crystal, symmetry, system, functional, remark, substitution energy [eV]
Au2Nb3, I4/mmm, "point defect Pt_Nb (next to 2 Au and 12 Nb), site fraction 1/15", DFT (LDA), doubtful: it includes the strain energy of another functional's geometry, 0.00
Au5AgZn4, P4/mmm, "Sn substituting for Zn (8-fold site), 1 in 16", DFT-PBEsol, doubtful, 0.88
Rh4FeSi2, R-3m, "point defect Zn_Fe, site fraction 1/4", DFT-PBEsol, -, -0.79
RbBr2Cl, P-1, "point defect F_Cl, site fraction 1/6", DFT-HSE06, -, -1.29
rock-salt cadmium(II) selenide, -, "point defect Sb_Se, site fraction 1/27", mBEEF, doubtful: it includes the strain energy of another functional's geometry, 1.96
Ni7Si, Fm-3m, "point defect In_Si, site fraction 1/4", DFT-r2SCAN, doubtful, 1.77
Sn3Ba4O10, I4/mmm, "point defect Pb_Sn (site 2 of 2), site fraction 1/6", DFT-PBEsol, -, 2.84
TiZr2Pb3O9, Amm2, "point defect Ta_Zr, site fraction 1/4", OFR2, doubtful: it includes the strain energy of another functional's geometry, 1.95
Fe2Si3, P-3m1, "point defect Al_Fe, site fraction 1/18", PET-OMat-S (machine-learned potential), -, 1.22
FeLa2LiO6, R-3, "point defect In_Li, site fraction 1/4", vdW-DF, not the ground state; doubtful: it includes the strain energy of another functional's geometry, 1.56
Pt3Al, P4/mbm, "Sn substituting for Al, 1 in 8", rMS-RPBEl, doubtful: it includes the strain energy of another functional's geometry, 1.49
AlPdPt2, P4/mbm, "point defect Zn_Al, site fraction 1/8", SevenNet-0 (machine-learned potential), doubtful: it relaxed to a cell whose proportions differ from the given one's by over 8%, 1.41
chalcopyrite magnesium germanium diarsenide, -, "point defect Ga_Mg, site fraction 1/8", DFT-HSE06, doubtful: it includes the strain energy of another functional's geometry, 1.35
L12 Rh3V, -, "point defect Mo_Rh, site fraction 1/24", DFT-PBEsol, -, 0.62
NiIrScMg, F-43m, "point defect Au_Ir, site fraction 1/8", DFT-r2SCAN, -, 0.32
BaCaNi4Ge2, P-6m2, "Cu substituting for Ni (6-fold site), 1 in 16", DFT-r2SCAN, -, 0.17
Sn2Cu9Sb, C2/m, "point defect Ag_Cu (site 1 of 4), site fraction 1/36", DFT-r2SCAN, -, 0.30
NiPtSr2O6, R-3, "point defect La_Sr, site fraction 1/6", DFT-r2SCAN, doubtful: the cell isn't fully relaxed, -3.70
In3Pd4Mg2, P-3m1, "point defect Au_Pd (14-fold site), site fraction 1/16", DFT-HSE06, -, 0.72
Y5Ge3, P63/mcm, "Ca substituting for Y (8-fold site), 1 in 20", DFT-PBEsol, -, 0.42
RuOsP4, P2/m, "point defect Mn_Ru, site fraction 1/8", PET-OMat-S (machine-learned potential), -, 0.53
Hf2YN3, C2/m, "point defect C_N (site 1 of 2), site fraction 1/15", DFT-HSE06, -, 1.42
CoSi4, P3_121, "point defect Ni_Co, site fraction 1/6", DFT-r2SCAN, -, 0.48
indium(II) sulfide, Pnnm, "point defect Ga_In, site fraction 1/16", MACE-MPA-0+D3(BJ) (machine-learned potential), doubtful: it relaxed to a cell whose proportions differ from the given one's by over 8%, 0.13
Al2VTi, P4/mmm, "point defect Sc_Ti, site fraction 1/9", DFT-PBEsol, -, 0.30
lead diselenide, I4/mcm, "point defect Ge_Se, site fraction 1/16", vdW-DF2, -, 1.19
Sn3Si4C3, P1, "point defect P_C (site 3 of 3), site fraction 1/9", DFT (LDA), doubtful: it includes the strain energy of another functional's geometry, -0.89
Hf2InN, R-3m, "P substituting for N, 1 in 7", DFT-PBEsol, -, 2.13
IrMgSrGe2, I-4m2, "point defect Sb_Ge, site fraction 1/10", DFT-HSE06, -, -0.33
Ti2WHfC4, R-3m, "point defect P_C (next to 3 Hf and 3 Ti), site fraction 1/16", DFT-HSE06, doubtful: it includes the strain energy of another functional's geometry, 1.07
Hg3Se2Te, Pmm2, "point defect In_Hg (site 4 of 4), site fraction 1/12", AM05, doubtful: it includes the strain energy of another functional's geometry, -0.40
Zr2S3Se, -, "point defect P_S (site 1 of 3) in a sheet, site fraction 1/18", DFT-r2SCAN, doubtful, 2.87